DFT results

At the HSE06 hybrid DFT level, Ni on the Ru site (next to 1 Ag, 7 Al, 2 Co and 4 Ru) in AgAl5CoRu3 (No. 8) (site fraction 1/9) (remark: doubtful: it includes the strain energy of another functional's geometry) shows a substitution energy of 1.06 eV. At the r2SCAN meta-GGA level, a (11-20) slab of InLaPdPt (No. 187) (film 9.2 angstroms in thickness) shows a density of states within about 0.2 eV of the Fermi level of 0.597 states/eV per atom. According to HSE06 hybrid DFT, Br on the As site (6-fold site) in tungsten diarsenide (No. 12) (site fraction 1/24) has a density of states within about 0.4 eV of the Fermi level of 0.305 states/eV per atom. At the DFT (PBEsol) level, a (010)-oriented slab of C2NTe3Y6 (~11 Å slab cut parallel to {11-20} of the hexagonal parent structure, with Se occupying the outermost Te sites) shows a mean distance to the nearest neighbour of 2.490 Å, a height between the outermost atoms of 9.692 Å and a distance from a replaced site to the nearest atom of the rest of the film of 2.980 Å. According to HSE06 hybrid DFT, a neutral Mg interstitial in Ca2MgPt7P3 (I-4m2) (26-atom cell) has a density of states within about 0.4 eV of the Fermi level of 0.230 states/eV per atom. According to r2SCAN meta-GGA, AlNb3V8 (No. 156) has a lattice constant a of 5.011 Å and a lattice constant c of 8.188 Å. According to DFT-LDA, a (11-20) slab of IO6PbSc (No. 149) (film 5.4 angstroms in thickness) has an ionization energy of 7.14 eV. At the MACE-MPA-0 (machine-learned potential) level, the (10-10) surface of WCoGe (P-62m) (5.2 Å film) shows a surface energy of 2.25 J/m2. At the MS1 level, Ta on the In site in Bi2Te3-type indium(III) telluride (Ta doping level: 7.14%) shows a density of states within about 0.4 eV of the Fermi level of 0.271 states/eV per atom. At the DFT-LDA level, a (11-20) slab of Ba2CuLiP2 (No. 187) (film 4.3 angstroms in thickness) shows an ionization energy of 2.51 eV. According to r²SCAN+D3(BJ), a 2D slab of AsP3 (No. 6) (layer count 3) (remark: doubtful) has a cleavage energy of 0.23 J/m2. According to DFT-LDA, a (1 0 0) slab of Mg2PRu2 (No. 127) (film 6.0 angstroms in thickness) (remark: doubtful: it includes the strain energy of another functional's geometry) has a surface energy of 2.10 J/m2. At the rev-vdW-DF2 level, a (1 0 1) slab of AuZr8 (No. 139) (film 11.6 angstroms in thickness) shows a work function of 3.73 eV. At the DFT (PBEsol) level, a (1 0 0) slab of BaO8SrW2 (No. 119) (film 3.9 angstroms in thickness) shows an electron affinity of 2.46 eV. At the r2SCAN meta-GGA level, GaMg3Zn8 (No. 8) shows a density of states within about 0.4 eV of the Fermi level of 0.264 states/eV per atom. According to r2SCAN meta-GGA, GeNdTi (No. 129) has a net moment of 1.70 μB/atom. At the r²SCAN+SOC level, a neutral Zr vacancy defect in BTeZr2 (No. 194) (32-atom simulation cell) shows a density of states within about 0.4 eV of the Fermi level of 0.454 states/eV per atom. According to SG4, AlGaMgPd5 (No. 42) has a volume of 14.5 Å³/atom. According to r2SCAN meta-GGA, a (0 0 1) slab of Pd4Sb2Y (No. 136) (film 4.3 angstroms in thickness) has a mean distance to the nearest neighbour of 2.639 Å, a distance between the film's outermost nuclei of 3.085 Å and a shortest distance between two atoms of 2.600 Å. At the HSE06 hybrid DFT level, Pb4S3Se2Sn4Te3 (No. 6) shows an onset of strong absorption (10 per μm) of 1.127 eV, a reflectance at 589 nm of 59.35 %, a refractive index at 589 nm of 5.279, an extinction coefficient at 589 nm of 3.539, a refractive index at 193 nm of 1.203 and an extinction coefficient at 193 nm of 1.964. According to HISS, Pd2Au6Al (C2/m) has a density of states within about 0.2 eV of the Fermi level of 0.232 states/eV per atom. According to HSE06+D3(BJ), a sheet of GaSe (C2/m) (1 layer) has a computed smallest direct gap of 2.974 eV. When bulk GaSe (phase not stated) is measured, the smallest direct gap is 2.0 eV (single crystal, 298 K, E0 reflection peak at zone centre, same for both polarizations). According to vdW-DF3-opt1, YScPd2 (Fm-3m) (remark: doubtful: it includes the strain energy of another functional's geometry) has an energy of formation of -0.88 eV/atom. According to DFT (PBEsol), Ge substituting for Si (3-fold site) in Yb3Si5 (P31m) (1 in 15) (remark: doubtful) has a density of states within about 0.4 eV of the Fermi level of 3.125 states/eV per atom.